DFT results

1. cubic CsBaIrH₆ (#216), (110)-oriented surface, film thickness 8.8 Å: WC (remark: doubtful: it includes the strain energy of another functional's geometry) surface formation energy 0.26 J/m2
2. orthorhombic Zr₃Ni (#63), (110)-oriented surface, film thickness 12.3 Å: r2SCAN average distance from each atom to its closest neighbor 2.567 angstrom, separation of the film's two opposite outermost atomic planes 11.27 angstrom, shortest interatomic distance 2.412 angstrom